First-principles data

Task: estimate the r2SCAN+rVV10 result for a neutral Ag vacancy (VAg) in Ag3Hg2In3Te8 (P-4, tetragonal).
Answer: change in total cell magnetization due to one vacancy 0.00 Bohr magnetons

Q: What does r2SCAN give for a neutral Y vacancy (VY) in LuYO2(O2) (Cm, monoclinic)?
A: The change in total cell magnetization due to one vacancy is 3 Bohr magnetons.

Q: What does r2SCAN+rVV10 give for a neutral Ag vacancy (VAg) in Ag3NbTe4 (P-43m, cubic)?
A: The change in total cell magnetization due to one vacancy is 0.00 Bohr magnetons.

Q: What does r2SCAN give for a neutral N vacancy (VN) in Li3BaMnN3 (R-3, rhombohedral)?
A: The change in total cell magnetization due to one vacancy is 1 Bohr magnetons.

Task: estimate the r2SCAN result for a neutral Zr vacancy (VZr) in ZrNiAu (I4mm, tetragonal).
Answer: change in total cell magnetization due to one vacancy 0.00 Bohr magnetons

Task: estimate the r2SCAN+rVV10 result for a neutral Pt vacancy in UPt8 (I4/mmm).
Answer: change in total cell magnetization due to one vacancy 0.00 Bohr magnetons

Task: estimate the r2SCAN result for a neutral N vacancy (VN) in Ga3SiCN3 (Pm, monoclinic).
Answer: change in total cell magnetization due to one vacancy 1 Bohr magnetons

Q: What does r2SCAN give for a neutral S vacancy in Sc3InS6 (I41/amd)?
A: The change in total cell magnetization due to one vacancy is 0.00 Bohr magnetons.

Task: estimate the r2SCAN+rVV10 result for a neutral Ag vacancy (VAg) in Ag2GaAlTe4 (I-4, tetragonal).
Answer: change in total cell magnetization due to one vacancy 0.00 Bohr magnetons

Q: What does r2SCAN give for a neutral O vacancy in LaCu3Ru4O12 (Im-3)?
A: The change in total cell magnetization due to one vacancy is 0.02 Bohr magnetons.

Q: What does r2SCAN give for a neutral Al vacancy (VAl) in ThPtAl3 (I4mm, tetragonal)?
A: The change in total cell magnetization due to one vacancy is 0.00 Bohr magnetons.

Task: estimate the r2SCAN result for a neutral La vacancy (VLa) in LaAgSb2 (P4/nmm, tetragonal).
Answer: change in total cell magnetization due to one vacancy 0.00 Bohr magnetons

Task: estimate the r2SCAN+U result for a neutral O vacancy (VO) in γ-Ni2SiO4.
Answer: change in total cell magnetization due to one vacancy 0.00 Bohr magnetons

Q: What does r2SCAN+rVV10 give for a neutral O vacancy in SrSiTeO6 (P312)?
A: The change in total cell magnetization due to one vacancy is 0.00 Bohr magnetons.

Task: estimate the r2SCAN+rVV10 result for a neutral Se vacancy (VSe) in MnNb3Se6 (P6322, hexagonal).
Answer: change in total cell magnetization due to one vacancy -0.45 Bohr magnetons

Q: What does r2SCAN give for a neutral O vacancy (VO) in Sr2Nb5O9 (P4/mmm, tetragonal)?
A: The change in total cell magnetization due to one vacancy is 0.00 Bohr magnetons.

Q: What does r2SCAN give for a neutral Cr vacancy in Y2FeCrO6 (P21/c)?
A: The change in total cell magnetization due to one vacancy is 2 Bohr magnetons.

Task: estimate the r2SCAN result for a neutral O vacancy (VO) in TiRu7O16 (Immm, orthorhombic).
Answer: change in total cell magnetization due to one vacancy 1.1 Bohr magnetons

Task: estimate the r2SCAN+rVV10 result for a neutral Ag vacancy (VAg) in Ag2In2Te3S (C2, monoclinic).
Answer: change in total cell magnetization due to one vacancy 0.00 Bohr magnetons

Q: What does r2SCAN give for a neutral Te vacancy in SiTe (Cmc21)?
A: The change in total cell magnetization due to one vacancy is 0.00 Bohr magnetons.

Task: estimate the r2SCAN result for a neutral Gd vacancy (VGd) in Gd3Y13O24 (P1, triclinic).
Answer: change in total cell magnetization due to one vacancy 8 Bohr magnetons

Q: What does r2SCAN give for a neutral Bi vacancy in kyawthuite (BiSbO4) (C2/c)?
A: The change in total cell magnetization due to one vacancy is 1 Bohr magnetons.

Task: estimate the HSE06 result for a neutral Se vacancy (VSe) in CuZn2InSe4 (I-42m, tetragonal).
Answer: change in total cell magnetization due to one vacancy 0.00 Bohr magnetons

Task: estimate the r2SCAN result for a neutral Sr vacancy (VSr) in Sr2PdIn6 (P-3m1, trigonal).
Answer: change in total cell magnetization due to one vacancy 0.00 Bohr magnetons